Computed values

wurtzite-derived Mg2SbN3, element: N
functional: r2SCAN, initial state alone
site-averaged N 1s BE (initial-state approximation): 394.16 eV
maximum N 1s BE difference between sites (initial-state estimate): 1.06 eV